O/Co(0001) (ε = -2%) / RPA (VASP) / O adsorption energy at 1/4 ML: -2.76 eV / O adsorption energy from 1/4 to 1/2 ML: -1.35 eV / O adsorption energy from 1/2 to 1 ML: -0.186 eV
oxygen on Cu_ML/Ru(0001) / the mean of r2SCAN and BEEF-vdW / O adsorption energy at 1/4 ML: -1.93 eV / O adsorption energy from 1/4 to 1/2 ML: -0.832 eV / O adsorption energy from 1/2 to 1 ML: 0.621 eV / change in work function at 1/4 ML: 0.89 eV / upright O vibration at 1/4 ML: 409 cm⁻¹ / energy of swapping the top two layers under oxygen: 0.17 eV/atom
oxygen on Mo(110) at -3% strain / r2SCAN (VASP) / O adsorption energy at 1/4 ML: -4.29 eV / O adsorption energy from 1/4 to 1/2 ML: -3.98 eV / change in work function at 1/4 ML: 0.17 eV / upright O vibration at 1/4 ML: 527 cm⁻¹
O/Pt(111) (ε = -3%) / r2SCAN (our DFT code, four layers) / O adsorption energy at 1/4 ML: -0.906 eV / O adsorption energy from 1/4 to 1/2 ML: -0.618 eV / change in work function at 1/4 ML: 0.08 eV / upright O vibration at 1/4 ML: 496 cm⁻¹
O/Tc(0001) (ε = +3.6%) / the mean of r2SCAN and BEEF-vdW / O adsorption energy at 1/4 ML: -3.86 eV / O adsorption energy from 1/4 to 1/2 ML: -3.54 eV / change in work function at 1/4 ML: 0.22 eV / upright O vibration at 1/4 ML: 473 cm⁻¹ / energy of swapping the top two layers under oxygen: 0.00 eV/atom
oxygen on a monolayer of Al on Mo on Al(111) at +2% strain / r2SCAN (our DFT code, four layers) / O adsorption energy at 1/4 ML: -4.34 eV / O adsorption energy from 1/4 to 1/2 ML: -4.67 eV / change in work function at 1/4 ML: -0.10 eV / upright O vibration at 1/4 ML: 365 cm⁻¹
oxygen on Pb(111) at +1% strain / PET-MAD (a learned potential) / O adsorption energy at 1/4 ML: -2.41 eV / O adsorption energy from 1/4 to 1/2 ML: -2.50 eV / O adsorption energy from 1/2 to 1 ML: -2.72 eV / upright O vibration at 1/4 ML: 274 cm⁻¹
oxygen on Al(111) at -3% strain / HSE06 (VASP) / O adsorption energy at 1/4 ML: -4.25 eV / O adsorption energy from 1/4 to 1/2 ML: -4.52 eV / O adsorption energy from 1/2 to 1 ML: -4.69 eV / change in work function at 1/4 ML: 0.40 eV
O adlayer on a monolayer Al film on Ti(0001) under an imposed strain of -4.5% / HSE06 (our DFT code) / O adsorption energy at 1/4 ML: -4.45 eV / O adsorption energy from 1/4 to 1/2 ML: -4.68 eV / O adsorption energy from 1/2 to 1 ML: -5.26 eV / change in work function at 1/4 ML: -0.07 eV
oxygen on Ni(111) at +4% strain / PET-MAD (a learned potential) / O adsorption energy at 1/4 ML: -3.76 eV / O adsorption energy from 1/4 to 1/2 ML: -3.00 eV / O adsorption energy from 1/2 to 1 ML: -1.44 eV / upright O vibration at 1/4 ML: 496 cm⁻¹
O adsorbed on monolayer Rh on Pd/Ir(111) under +6% strain / the mean of r2SCAN and BEEF-vdW / O adsorption energy at 1/4 ML: -2.70 eV / O adsorption energy from 1/4 to 1/2 ML: -1.92 eV / change in work function at 1/4 ML: 0.24 eV / upright O vibration at 1/4 ML: 374 cm⁻¹ / energy of swapping the top two layers under oxygen: 0.008 eV/atom
O adlayer on a monolayer Ru film on Ag(111) under an imposed strain of -3% / the mean of r2SCAN and BEEF-vdW / O adsorption energy at 1/4 ML: -3.73 eV / O adsorption energy from 1/4 to 1/2 ML: -3.34 eV / O adsorption energy from 1/2 to 1 ML: -2.39 eV / change in work function at 1/4 ML: -0.14 eV / upright O vibration at 1/4 ML: 363 cm⁻¹ / energy of swapping the top two layers under oxygen: 1.3 eV/atom
O adlayer on a monolayer Tc film on W(110) under an imposed strain of +3% / BEEF-vdW (VASP, free layers: 2, k points: 12, layers: 4) / O adsorption energy at 1/4 ML: -3.40 eV / O adsorption energy from 1/4 to 1/2 ML: -3.36 eV / O adsorption energy from 1/2 to 1 ML: -2.70 eV / upright O vibration at 1/4 ML: 422 cm⁻¹
oxygen on Pd(111) at +1.5% strain / HSE06 (our DFT code, free layers: 2, k points: 12, layers: 6) / O adsorption energy at 1/4 ML: -1.35 eV / O adsorption energy from 1/4 to 1/2 ML: -0.62 eV / O adsorption energy from 1/2 to 1 ML: 1.08 eV / change in work function at 1/4 ML: 0.59 eV
O/Rh(111) (ε = +4%) / PET-MAD (a learned potential) / O adsorption energy at 1/4 ML: -3.26 eV / O adsorption energy from 1/4 to 1/2 ML: -2.66 eV / O adsorption energy from 1/2 to 1 ML: -1.87 eV / upright O vibration at 1/4 ML: 464 cm⁻¹
O adlayer on a monolayer Re film on Ir(111) under an imposed strain of +3% / PET-MAD (a learned potential) / O adsorption energy at 1/4 ML: -4.66 eV / O adsorption energy from 1/4 to 1/2 ML: -4.53 eV / O adsorption energy from 1/2 to 1 ML: -3.90 eV / upright O vibration at 1/4 ML: 514 cm⁻¹
O/Zr(0001) (ε = -1.3%) / HSE06 (our DFT code) / O adsorption energy at 1/4 ML: -6.13 eV / O adsorption energy from 1/4 to 1/2 ML: -6.02 eV / O adsorption energy from 1/2 to 1 ML: -5.32 eV / change in work function at 1/4 ML: -0.19 eV
oxygen adsorbed on Ir(111) / HSE06 (our DFT code, free layers: 2, layers: 4) / O adsorption energy at 1/4 ML: -1.84 eV / O adsorption energy from 1/4 to 1/2 ML: -1.37 eV / O adsorption energy from 1/2 to 1 ML: -0.527 eV / change in work function at 1/4 ML: 0.21 eV
O/Ru/Ru/Os(0001) at +1% strain / r2SCAN (our DFT code, four layers) / O adsorption energy at 1/4 ML: -3.13 eV / O adsorption energy from 1/4 to 1/2 ML: -2.46 eV / change in work function at 1/4 ML: 0.14 eV / upright O vibration at 1/4 ML: 468 cm⁻¹
O on a monolayer Ag skin over an Au interlayer on Ag(111) / the mean of r2SCAN and BEEF-vdW / O adsorption energy at 1/4 ML: -0.45 eV / change in work function at 1/4 ML: 1.1 eV / energy of swapping the top two layers under oxygen: 0.14 eV/atom
oxygen on Re(0001) / r2SCAN (VASP) / O adsorption energy at 1/4 ML: -3.76 eV / O adsorption energy from 1/4 to 1/2 ML: -3.69 eV / change in work function at 1/4 ML: 0.16 eV / upright O vibration at 1/4 ML: 563 cm⁻¹
O on a monolayer Cu skin over a Zn interlayer on Cu(111) / r2SCAN (VASP) / O adsorption energy at 1/4 ML: -2.05 eV / O adsorption energy from 1/4 to 1/2 ML: -0.476 eV / O adsorption energy from 1/2 to 1 ML: 1.22 eV / change in work function at 1/4 ML: 0.91 eV / upright O vibration at 1/4 ML: 470 cm⁻¹
O/Os(0001) (ε = +10%) / the mean of r2SCAN and BEEF-vdW / O adsorption energy at 1/4 ML: -3.27 eV / upright O vibration at 1/4 ML: 358 cm⁻¹ / energy of swapping the top two layers under oxygen: 0.00 eV/atom
O adlayer on a monolayer Pt film on Os(0001) under an imposed strain of +4% / the mean of r2SCAN and BEEF-vdW / O adsorption energy at 1/4 ML: -0.802 eV / O adsorption energy from 1/4 to 1/2 ML: -0.512 eV / O adsorption energy from 1/2 to 1 ML: 0.544 eV / change in work function at 1/4 ML: 0.52 eV / upright O vibration at 1/4 ML: 414 cm⁻¹ / energy of swapping the top two layers under oxygen: 0.16 eV/atom